MgO in Fm-3m, Pd on Mg's site, neutral, 2 unpaired electrons, 1e20 defects/cm³ / r2SCAN + T-matrix and Boltzmann transport (remark: this method missed its lab check; leaves out scattering by the defect's spin or reorientation) / mean rate of pure mass-difference scattering of phonons by defects at 2 THz: 1.6 ns⁻¹ / mean rate of pure mass-difference scattering of phonons by defects at 3 THz: 17 ns⁻¹ / mean rate of pure mass-difference scattering of phonons by defects at 4 THz: 220 ns⁻¹ / mean rate of pure mass-difference scattering of phonons by defects at 6 THz: 82 ns⁻¹ / mean rate of pure mass-difference scattering of phonons by defects at 8 THz: 30 ns⁻¹ / mean rate of pure mass-difference scattering of phonons by defects at 12 THz: 21 ns⁻¹
indiffusion of atomic hydrogen at the nickel/silicon-terminated NiSi(010) surface, axes b < a < c, the most weakly bound atom of an adsorbed layer of 10.4 H atoms/nm² (6 per cell), with the others left on the surface, from its most stable site on the surface to that up to 2.15 Å deep, no tunneling / rev-vdW-DF2 + harmonic transition-state theory (remark: not checked against measurements) / common logarithm of the first-order rate constant (s⁻¹) at 200 °C: 0.8 / common logarithm of the first-order rate constant (s⁻¹) at 300 °C: 2.9 / common logarithm of the first-order rate constant (s⁻¹) at 400 °C: 4.4
SiO2(101) (α-cristobalite, 4.9 single silanols/nm²), reaction O-SiH2(NEt2)* + H2O → O-SiH(NEt2)(OH)* + H2 (co-reactant's ligand exchange; following O-H* + SiH2(NEt2)2 → O-SiH2(NEt2)* + HNEt2; the grafted Si is bonded to one O of the surface), lateral cell size 1.63 nm² / rev-vdW-DF2//r2SCAN+rVV10 (remark: not checked against measurements) / binding energy of the reactant to the surface (negative if bound): -0.68 eV / reaction energy from separated reactants to separated products: -0.99 eV / final-state energy with the by-product desorbed, referenced to the isolated reactants (best site found): -1.13 eV / reaction energy ΔEr before product desorption, referenced to the separated reactants: -0.48 eV
3C-SiC in F-43m, (C_{Si}–Va_{Si}) defect complex, 3C polytype, charge -1, spin 3/2, about Cs symmetry, nucleus: Si with 4 C at 1.87 to 1.91 Å, 1.89 Å from the atom with the most spin, mean of 2 alike / HSE06 / atomic spin population (Voronoi partitioning): 0.008 electrons / spin-up minus spin-down s occupation in the atom's PAW sphere: -0.004 electrons / p contribution to the site's PAW-sphere spin magnetisation: -0.008 electrons / Nd↑ − Nd↓ in the atom's PAW sphere: 0.010 electrons
amorphous In-Ga-O with In:Ga = 2:1, In atom (bonded to 5 O; to 7 O without the defect; 2.70 Å from the defect) at an O vacancy (charge +2; the missing O was bonded to 1 In and 2 Ga; nearest metals Ga at 2.6 Å, In at 2.7 Å, In at 2.9 Å, Ga at 2.9 Å and Ga at 3.5 Å) / r2SCAN (remark: such values missed their lab check, which had only other elements; a learned potential made the glass; includes a lasting rearrangement of the glass) / C_Q(¹¹⁵In): 253 MHz / ηQ: 0.58
rock salt GaN with Li on 12.5% of the cation sites and Hf on 25% of the cation sites, stress-free, one quasi-random Ga30Hf12Li6N48 cell / r2SCAN+rVV10 / cell volume divided by the number of cation sites: 20.86 Å³
glassy Hf2Si2O5N2, reaction Hf-O + NH3 → Hf-NH2 + H-O of one molecule with one Hf-O bond, lowest among the bonds of this kind examined / r2SCAN on r2SCAN+rVV10 geometries (remark: the same calculation in r2SCAN+rVV10 missed its lab check on reaction energies; a learned potential made the glass; the search is unsure in glasses with a metal; the attacked bond doesn't fully break) / product-state energy with the free molecule plus empty glass as the zero of energy (negative = more stable): -1.25 eV
monoclinic HfO2 in P2_1/c, (S_{O}–Sn_{Hf}) defect complex, charge +2, on the O site with 3 Hf at 2.04 to 2.14 Å, atom: Sn with 6 O at 2.03 to 2.22 Å, part of the defect / PBEsol ΔSCF on r2SCAN geometries (remark: such values missed their lab check, which had only other elements) / ΔEB(Sn 3d) relative to Sn_Hf (q = 0): 0.64 eV